Crystal  Space group  Method  Remark  Result
Fm-3m NdSe(100) on Pmn21 Ag3PS4(100)  -  r2SCAN+rVV10  -  minimum interfacial distance 2.72 Å; interfacial dipole -1.60 eV
Fm-3m Cu(111) on I-42d AgGaS2(101)  -  r2SCAN+rVV10 with HSE06 band edges  this method failed a lab check: a barrier's change between two metals on one substrate  Schottky barrier Φ_n 0.729 eV; Schottky barrier Φ_p 1.54 eV
tetragonal Th₂Al  #140  DFT-r2SCAN  -  ΔE_f -0.26 eV/atom
Pb(100)/Ca₃BN₃(110) junction  -  r2SCAN+rVV10  -  minimum interfacial distance 2.40 Å; interfacial dipole 1.58 eV
InGaP₂(001) [zincblende (100)]/hexagonal ZnS(101̄0) [4H polytype] junction  -  r2SCAN+rVV10  -  interfacial work of separation 0.664 J m-2; minimum interfacial distance 2.34 Å; interfacial dipole -0.485 eV
Ag(111) coating on Sr-ended SrZrO₃(010)  -  r2SCAN+rVV10  -  interface distance d_int 2.68 Å
TeO₂(110) covered by BaMg₂As₂(0001)  -  r2SCAN+rVV10 with HSE06 band edges  -  ΔE_v (BaMg₂As₂ relative to TeO₂) 1.76 eV; ΔE_c (BaMg₂As₂ relative to TeO₂) -0.787 eV
GaAs0.8125Sb0.1875/AlAs on In0.1875Al0.8125As(001)  -  HSE06+SOC  -  ΔE_c (AlAs relative to GaAs₀.₈₁₂₅Sb₀.₁₈₇₅) 0.191 eV; ΔE_v (GaAs₀.₈₁₂₅Sb₀.₁₈₇₅ relative to AlAs) 0.762 eV; computed band gap of GaAs₀.₈₁₂₅Sb₀.₁₈₇₅ 0.921 eV; computed band gap of AlAs 1.87 eV
Fm-3m Co2FeAl(110) on Fd-3m LaRh2(110)  -  r2SCAN+rVV10  -  interfacial work of separation 3.59 J m-2; minimum interfacial distance 2.42 Å; contact potential V_c 1.02 eV
InGaP (In content 81.25%)/In₀.₆₈₇₅Al₀.₃₁₂₅As₀.₄₃₇₅P₀.₅₆₂₅ heterostructure, coherently strained to (001)-oriented In₀.₆₂₅Al₀.₃₇₅As  -  HSE06+SOC  -  ΔE_c (In₀.₆₈₇₅Al₀.₃₁₂₅As₀.₄₃₇₅P₀.₅₆₂₅ relative to In₀.₈₁₂₅Ga₀.₁₈₇₅P) 0.158 eV; ΔE_v (In₀.₈₁₂₅Ga₀.₁₈₇₅P relative to In₀.₆₈₇₅Al₀.₃₁₂₅As₀.₄₃₇₅P₀.₅₆₂₅) -0.00546 eV; computed band gap of In₀.₈₁₂₅Ga₀.₁₈₇₅P 1.28 eV; computed band gap of In₀.₆₈₇₅Al₀.₃₁₂₅As₀.₄₃₇₅P₀.₅₆₂₅ 1.43 eV
tetragonal MoO₂(100)/InBO₃(101̄1) junction  -  r2SCAN+rVV10  this method failed a lab check: work of separation  interfacial work of separation 0.699 J m-2
R3m InSe(0001) on F-43m BeSe(110)  -  r2SCAN+rVV10 with HSE06 band edges  -  ΔE_v (InSe relative to BeSe) 0.673 eV; ΔE_c (InSe relative to BeSe) -1.54 eV